Task: estimate the LDA result for LaAlInN₃ (P3m1, no. 156).
Answer: electron effective mass m* 0.46 m_0

Q: What does rev-vdW-DF2 give for GeBi3SbTe7 (P3m1) (+1.2% biaxial strain in the (0001) plane) (remark: doubtful: the gap is so narrow that the bands may be inverted)?
A: The electron effective mass m* is 0.11 m_0.

Task: estimate the PBE result for Li₂TaNbO₆ (R3̄, no. 148) (-0.75% strain applied along the [0001] axis).
Answer: mh* (harmonic average over directions) 1.808 m_0, energy relative to the unstrained structure 0.457 meV atom⁻¹ and tension-positive uniaxial stress -1.598 GPa

Task: estimate the MACE-MPA-0+D3(BJ) (machine-learned potential) result for Ga4Al2P3Sb3 (P-4m2) (P-4m2 order with 44% unlike pairs).
Answer: cell volume per atom 24 Å³ per atom